Computed values

Compound	Space group	Method	Magnetic moment per atom [μB per atom]
trigonal Y2ThO4ClF	P-3m1, trigonal	r²SCAN	0.00
monoclinic Li2PbO3	C2/m, monoclinic	r²SCAN	0.00